crystal & system & theory & remark & result \\
\hline
gaseous MoCl2Br3⁺ & singlet, cation of: tribromodichloromolybdenum & ωB97X-D3(BJ) & a ground state's spin is unsure & largest Br–Mo–Cl bond angle 149 deg; chlorine–molybdenum–chlorine angle 86 deg \\
gaseous MoClBr4⁻ & triplet, anion of: tetrabromochloromolybdenum & ωB97X-D3(BJ) & - & largest Br–Mo–Cl bond angle 120 deg \\